monoclinic ZrVO4 in P2/c, No. 13 was studied in Boltzmann equation in r2SCAN, where its share of the lattice thermal conductivity that is tunnelling between modes at 300 K by the Boltzmann equation in r2SCAN equals 5.76 % and its mean width of the phonons, as a share of their frequency, in r2SCAN at 300 K equals 1.8 %.

Within Boltzmann equation in r2SCAN, γ-Mg2GeO4 is found to have a share of the lattice thermal conductivity that is tunnelling between modes at 300 K by the Boltzmann equation in r2SCAN of 2.01 %, a ratio of the best direction's lattice thermal conductivity to the worst's at 300 K by the Boltzmann equation in r2SCAN of 1.00, a lattice thermal conductivity in its worst direction at 300 K by the Boltzmann equation in r2SCAN of 34.19 W/(m K), a mean width of the phonons, as a share of their frequency, at 300 K by the Boltzmann equation in r2SCAN of 0.76 % and a mean lattice thermal conductivity in r2SCAN at 300 K of 34.19 W/(m K).

Within Boltzmann equation in r2SCAN, tetragonal Cu2GaBSe4 in I-4, No. 82 is found to have a share of the lattice thermal conductivity that is tunnelling between modes at 300 K by the Boltzmann equation in r2SCAN of 2.00 %, a ratio of the best direction's lattice thermal conductivity to the worst's at 300 K by the Boltzmann equation in r2SCAN of 1.10, a lattice thermal conductivity in its worst direction at 300 K by the Boltzmann equation in r2SCAN of 5.19 W/(m K), a mean width of the phonons, as a share of their frequency, at 300 K by the Boltzmann equation in r2SCAN of 1.90 % and a mean lattice thermal conductivity in r2SCAN at 300 K of 5.36 W/(m K).

Within Boltzmann equation in r2SCAN, tetragonal MgAs2 in I4_122, No. 98 is found to have a share of the lattice thermal conductivity that is tunnelling between modes at 300 K by the Boltzmann equation in r2SCAN of 1.23 %, a ratio of the best direction's lattice thermal conductivity to the worst's at 300 K by the Boltzmann equation in r2SCAN of 1.47, a lattice thermal conductivity in its worst direction at 300 K by the Boltzmann equation in r2SCAN of 6.26 W/(m K), a mean width of the phonons, as a share of their frequency, at 300 K by the Boltzmann equation in r2SCAN of 0.82 %, a mean lattice thermal conductivity at 300 K by the Boltzmann equation in r2SCAN of 7.23 W/(m K) and a mean lattice thermal conductivity in r2SCAN at 300 K in grains of 20 nm of 2.31 W/(m K).

Mg2AlAsN4 in Pmn21 was studied in Boltzmann equation in r2SCAN, where its share of the lattice thermal conductivity that is tunnelling between modes at 300 K by the Boltzmann equation in r2SCAN equals 0.33 %, its ratio of the best direction's lattice thermal conductivity to the worst's at 300 K by the Boltzmann equation in r2SCAN equals 1.54, its lattice thermal conductivity in its worst direction at 300 K by the Boltzmann equation in r2SCAN equals 49.85 W/(m K), its mean width of the phonons, as a share of their frequency, at 300 K by the Boltzmann equation in r2SCAN equals 0.40 % and its mean lattice thermal conductivity in r2SCAN at 300 K equals 66.8 W/(m K).

monoclinic Ag2PbO2 in C2/c, No. 15 was studied in Boltzmann equation in r2SCAN, where its share of the lattice thermal conductivity that is tunnelling between modes at 300 K by the Boltzmann equation in r2SCAN equals 6.85 %, its ratio of the best direction's lattice thermal conductivity to the worst's at 300 K by the Boltzmann equation in r2SCAN equals 1.80, its lattice thermal conductivity in its worst direction at 300 K by the Boltzmann equation in r2SCAN equals 1.75 W/(m K), its mean width of the phonons, as a share of their frequency, at 300 K by the Boltzmann equation in r2SCAN equals 2.32 % and its mean lattice thermal conductivity in r2SCAN at 300 K equals 2.43 W/(m K).

Bi3SbTe6 in R-3m was studied in Boltzmann equation in r2SCAN+rVV10 (remark: relaxed again to a volume 9% larger than its try's), where its share of the lattice thermal conductivity that is tunnelling between modes at 300 K by the Boltzmann equation in r2SCAN equals 15.28 %, its ratio of the best direction's lattice thermal conductivity to the worst's at 300 K by the Boltzmann equation in r2SCAN equals 2.67, its lattice thermal conductivity in r2SCAN with dispersion forces at 300 K in the worst direction equals 0.588 W/(m K), its mean width of the phonons, as a share of their frequency, in r2SCAN with dispersion forces at 300 K equals 2.6 % and its mean lattice thermal conductivity at 300 K by the Boltzmann equation in r2SCAN equals 1.24 W/(m K). In experiments on Bi1.5Sb0.5Te3 (alloy, R-3m), the thermal conductivity is 0.79 W/(m K) (single crystal, in the basal plane, 298 K, lattice part, p-type).

orthorhombic ZnBe2S3 in Fdd2, No. 43 was studied in Boltzmann equation in r2SCAN, where its share of the lattice thermal conductivity that is tunnelling between modes at 300 K by the Boltzmann equation in r2SCAN equals 1.51 %, its mean width of the phonons, as a share of their frequency, at 300 K by the Boltzmann equation in r2SCAN equals 0.58 %, its mean lattice thermal conductivity at 300 K by the Boltzmann equation in r2SCAN equals 19.76 W/(m K) and its mean lattice thermal conductivity in r2SCAN at 300 K in grains of 20 nm equals 2.8 W/(m K).

Within Boltzmann equation in r2SCAN, ilmenite NaBiO3 is found to have a share of the lattice thermal conductivity that is tunnelling between modes at 300 K by the Boltzmann equation in r2SCAN of 3.95 %, a ratio of the best direction's lattice thermal conductivity to the worst's at 300 K by the Boltzmann equation in r2SCAN of 2.70, a lattice thermal conductivity in its worst direction at 300 K by the Boltzmann equation in r2SCAN of 2.41 W/(m K), a mean width of the phonons, as a share of their frequency, at 300 K by the Boltzmann equation in r2SCAN of 2.13 % and a mean lattice thermal conductivity at 300 K by the Boltzmann equation in r2SCAN of 5.13 W/(m K).

monoclinic Ca2MgWO6 in P2_1/c, No. 14 was studied in Boltzmann equation in r2SCAN, where its share of the lattice thermal conductivity that is tunnelling between modes at 300 K by the Boltzmann equation in r2SCAN equals 9.67 %, its ratio of the best direction's lattice thermal conductivity to the worst's at 300 K by the Boltzmann equation in r2SCAN equals 1.19, its lattice thermal conductivity in its worst direction at 300 K by the Boltzmann equation in r2SCAN equals 4.62 W/(m K), its mean width of the phonons, as a share of their frequency, in r2SCAN at 300 K equals 2.1 % and its mean lattice thermal conductivity in r2SCAN at 300 K equals 5.05 W/(m K).

Within Boltzmann equation in r2SCAN, Cu2CdSnSeS3 in Cm is found to have a share of the lattice thermal conductivity that is tunnelling between modes at 300 K by the Boltzmann equation in r2SCAN of 2.03 %, a ratio of the lattice thermal conductivity in r2SCAN at 300 K in the best direction to that in the worst of 1.22, a lattice thermal conductivity in r2SCAN at 300 K in the worst direction of 4.79 W/(m K), a mean width of the phonons, as a share of their frequency, in r2SCAN at 300 K of 3.2 % and a mean lattice thermal conductivity at 300 K by the Boltzmann equation in r2SCAN of 5.25 W/(m K).

baddeleyite-type NbON was studied in Boltzmann equation in r2SCAN, where its share of the lattice thermal conductivity that is tunnelling between modes at 300 K by the Boltzmann equation in r2SCAN equals 1.98 %, its ratio of the best direction's lattice thermal conductivity to the worst's at 300 K by the Boltzmann equation in r2SCAN equals 1.09, its lattice thermal conductivity in its worst direction at 300 K by the Boltzmann equation in r2SCAN equals 18.84 W/(m K), its mean width of the phonons, as a share of their frequency, at 300 K by the Boltzmann equation in r2SCAN equals 1.02 % and its mean lattice thermal conductivity in r2SCAN at 300 K equals 19.7 W/(m K).

Within Boltzmann equation in r2SCAN, monoclinic RbBSe3 in P2_1/c, No. 14 is found to have a share of the lattice thermal conductivity that is tunnelling between modes at 300 K by the Boltzmann equation in r2SCAN of 20.00 %, a ratio of the best direction's lattice thermal conductivity to the worst's at 300 K by the Boltzmann equation in r2SCAN of 2.74, a lattice thermal conductivity in its worst direction at 300 K by the Boltzmann equation in r2SCAN of 0.31 W/(m K), a mean width of the phonons, as a share of their frequency, at 300 K by the Boltzmann equation in r2SCAN of 3.70 % and a mean lattice thermal conductivity in r2SCAN at 300 K of 0.50 W/(m K).

Zn3BeTe4 in P-43m was studied in Boltzmann equation in r2SCAN+rVV10, where its share of the lattice thermal conductivity that is tunnelling between modes at 300 K by the Boltzmann equation in r2SCAN equals 0.91 %, its ratio of the best direction's lattice thermal conductivity to the worst's at 300 K by the Boltzmann equation in r2SCAN equals 1.00, its lattice thermal conductivity in its worst direction at 300 K by the Boltzmann equation in r2SCAN equals 16.46 W/(m K), its mean width of the phonons, as a share of their frequency, at 300 K by the Boltzmann equation in r2SCAN equals 0.67 % and its mean lattice thermal conductivity in r2SCAN with dispersion forces at 300 K equals 16.5 W/(m K).

Within Boltzmann equation in r2SCAN+rVV10, rhombohedral ZnInSbSe in R3m, No. 160 is found to have a share of the lattice thermal conductivity that is tunnelling between modes at 300 K by the Boltzmann equation in r2SCAN of 2.49 % and a mean width of the phonons, as a share of their frequency, at 300 K by the Boltzmann equation in r2SCAN of 4.07 %.

Within Boltzmann equation in r2SCAN, tetragonal ordered Mg0.5Zn0.5Te in P-4m2, No. 115 is found to have a share of the lattice thermal conductivity that is tunnelling between modes at 300 K by the Boltzmann equation in r2SCAN of 0.36 %, a ratio of the best direction's lattice thermal conductivity to the worst's at 300 K by the Boltzmann equation in r2SCAN of 1.18, a lattice thermal conductivity in r2SCAN at 300 K in the worst direction of 10.6 W/(m K), a mean width of the phonons, as a share of their frequency, at 300 K by the Boltzmann equation in r2SCAN of 0.85 % and a mean lattice thermal conductivity at 300 K by the Boltzmann equation in r2SCAN of 11.89 W/(m K).